{"formula": "Pd2Si", "sg": "P-62m", "case": "randomly distributed substitutional Si on Pd sites, 12.2 defects per 100 lattice sites, i.e. 18% of the Pd sublattice", "xc": "r²SCAN on PBEsol geometries", "remark": "the lattice partly rebuilt itself on relaxing; a cell changed shape, which a film might not allow", "estimated relative weight of Si states in the Fermi-level PDOS [%]": 24, "estimated relative weight of Pd states in the Fermi-level PDOS [%]": 76}
{"formula": "Si(001) 2×1 surface, H-terminated away from the reaction site, with one Ge atom in the nearest top-layer site of the same kind not bonded to the reaction site", "case": "reaction Cl* + H* → HCl(g) (recombinative desorption) at neighbouring atoms of two dimers in one row (Si-Cl and Si-H), periodic surface cell, 2.36 nm²", "xc": "r²SCAN+rVV10", "remark": "the saddle may be that of another motion", "zero-point correction to the activation barrier [eV]": -0.06}
{"formula": "MoSi2", "sg": "I4/mmm", "case": "C11b structure, in shear on (001) along [110], other stresses relaxed", "xc": "RPBE", "shear stress based on instantaneous area at a shear strain γ of 1.4% [GPa]": 2.67, "shear stress based on instantaneous area at a shear strain γ of 3.5% [GPa]": 6.65, "shear stress based on instantaneous area at a shear strain γ of 7% [GPa]": 13.0, "shear stress based on instantaneous area at a shear strain γ of 10.5% [GPa]": 18.7, "shear stress based on instantaneous area at a shear strain γ of 14% [GPa]": 23.9, "shear stress based on instantaneous area at a shear strain γ of 17.5% [GPa]": 28.2}
{"formula": "transition state of the gas-phase silylation Pt(CH3)2(cod) + SiH4 → Pt(SiH3)(CH3)(cod) + CH4", "case": "singlet path, step 1 of 2; cod: 1,5-cyclooctadiene", "xc": "ωB97X-D3(BJ)", "imaginary frequency ν‡ (absolute value) [cm⁻¹]": 120, "r_Pt–H (extra reactant–reactant bond) [Å]": 1.84, "order of the additional platinum-hydrogen bond between the two reacting species from Mayer analysis": 0.24, "overall charge on the first reactant's atoms by Hirshfeld (stockholder) partitioning [e]": 0.05}
{"formula": "gaseous Ni(MeCp)(OH)", "case": "name: hydroxo(methylcyclopentadienyl)nickel", "xc": "binary-encounter-Bethe (BEB) theory on Hartree-Fock orbitals with an ωB97M-V threshold", "remark": "not checked against measurements; its ionization threshold is unsure; Hartree-Fock's electronic state may differ from DFT's", "rate coefficient for ionization by electron impact (Maxwell–Boltzmann distribution, k_BT_e = 2 eV) [m³/s]": 5.4e-16, "rate coefficient for ionization by electron impact (Maxwell–Boltzmann distribution, k_BT_e = 3 eV) [m³/s]": 3.6e-15, "rate coefficient for ionization by electron impact (Maxwell–Boltzmann distribution, k_BT_e = 5 eV) [m³/s]": 2.1e-14, "rate coefficient for ionization by electron impact (Maxwell–Boltzmann distribution, k_BT_e = 10 eV) [m³/s]": 1.1e-13}
{"formula": "CH2NCH2(ads) → CH2NCH(ads) + H(ads) on Si-terminated tetragonal WSi2(112)", "xc": "harmonic transition-state theory on rev-vdW-DF2", "remark": "this method missed its lab check on barriers", "base-10 logarithm of the forward reaction rate constant in s⁻¹ at 200 °C": 2.3, "base-10 logarithm of the forward reaction rate constant in s⁻¹ at 300 °C": 4.2, "base-10 logarithm of the forward reaction rate constant in s⁻¹ at 400 °C": 5.5, "base-10 logarithm of the per-site reverse rate constant in s⁻¹ at 300 °C and unit coverages": 5.7}
{"formula": "gaseous WOF4", "case": "p = 10 Pa, p(N2) = 100 Pa", "xc": "unimolecular rate theory on ωB97M-V//PBE0-D3(BJ)", "remark": "this method missed its lab check on main-group rates", "upper bound on the total one-step unimolecular decomposition rate constant, as log10(k/s⁻¹), at 100 °C": -55.3, "upper bound on the total one-step unimolecular decomposition rate constant, as log10(k/s⁻¹), at 200 °C": -39.7, "upper bound on the total one-step unimolecular decomposition rate constant, as log10(k/s⁻¹), at 300 °C": -29.6, "upper bound on the total one-step unimolecular decomposition rate constant, as log10(k/s⁻¹), at 400 °C": -22.5}
{"formula": "rearranged form of amorphous Si3N4 with NH2 and NH, after replacing 0.9 NH2 per nm² by F", "case": "reaction NH2(surface) + HF(g) → F(surface) + NH3(g), 1.16 nm² cell", "xc": "r²SCAN+rVV10", "remark": "not checked against measurements; its edge-sharing tetrahedra may be unusually reactive; one patch of a glass that a learned potential made", "coverage-averaged reaction energy, 0 → this coverage [eV]": -1.09}